Simulation summary

Formula & Space group & System & Theory & Net spin on all the C atoms [electrons] & Net spin on all the Co atoms [electrons] & Net spin on all the Si atoms [electrons] \\
\hline
3C-silicon carbide & F$\bar{4}$3m, cubic & Co substituting for Si (CoSi), 3C, q = -1, S = 2, approx. D$_{2d}$ & DD-PBE0 on HSE06 geometries & 1.04 & 2.69 & 0.26 \\